Computed values

Task: estimate the rev-vdW-DF2 result for EtSH adsorbed on bare θ-TaN(0001), ending in Ta (associative (non-dissociative) adsorption at 1.12 nm⁻²) (remark: the surface is metastable, as it has a lower form; at best metastable, as a reacted form is lower in r2SCAN+rVV10).
Answer: shortest bond from adsorbate S to surface Ta 2.46 Å